- InGaZnO4 (amorphous), Zn atom (bonded to 4 O at 1.94 to 2.00 Å), pristine, quenched model 8: r²SCAN with semicore states (remark: such values missed their lab check; a learned potential made the glass) ⁶⁷Zn quadrupolar coupling constant C_Q 16.5 MHz